Computed values

Compound & Space group & Functional & Remark & Energy of mixing from CeCd3 and YCd3 in the Fm-3m structure [meV/atom] \\
\hline
Ce$_{2}$YCd$_{9}$ & Immm & SCAN+rVV10 & doubtful: it includes the strain energy of another functional's geometry & 1.798 \\
CeY2Cd9 & Immm & r²SCAN & doubtful: it includes the strain energy of another functional's geometry & 1.780 \\